Formula; Space group; System; Functional; Remark; Result; lab value
monoclinic MoTaSe4; No. 8; sheet, 5 layers thick; rVV10; -; work function 5.59 eV; -
HfSSe; -; neutral Vac_{Hf} defect (next to 1 S and 5 Se) in a sheet, 27 atoms/cell; DFT (PBEsol); doubtful; ionization potential 5.93 eV; -
monoclinic magnesium metasilicate(100) surface; No. 12; slab thickness = 10.3 Å; DFT (PBEsol); -; ionization potential 6.53 eV; -
monoclinic TaLaSr2As4(100) surface; No. 12; slab thickness = 21.4 Å; vdW-DF2; -; work function 1.18 eV; -
1T-platinum diselenide; No. 164; S_{Se} defect, 1/18 substitution; GFN1-xTB (tight binding); -; density of states within about 0.4 eV of the Fermi level 0.329 states/eV per atom; -
ilmenite-type MgSnO3; R-3; neutral Mg vacancy, 40-atom cell; DFT (PBEsol); -; "net spin moment of the cell 2 μB; largest spin moment on one atom 0.260 μB"; -
CoAs; Pnma; neutral As vacancy, 32-atom cell; DFT (PBE); -; "mean outward shift of the defect site's first shell of neighbours 0.104 Å; largest shift of a host atom 0.145 Å"; -
MgZnO2; P3m1; neutral Zn-on-Mg antisite, 36-atom cell; DFT (PBEsol); -; "theoretical widest gap near the Fermi level 1.639 eV; theoretical gap between filled and empty levels 1.639 eV"; Mg0.5Zn0.5O (alloy): band gap 4.5 eV (film, metastable solid solution)